- PuO2Cl2 (#62): hybrid DFT (HSE06) calculated lowest direct bandgap 2.44 eV
- MgGeIrO6 (#163): DFT (r2SCAN) elastic shear modulus 77.2 GPa, E 196 GPa, Poisson ratio 0.27, volumetric mass density 6.70 g/cm³, hydrostatic bulk modulus 130 GPa, universal anisotropy 0.56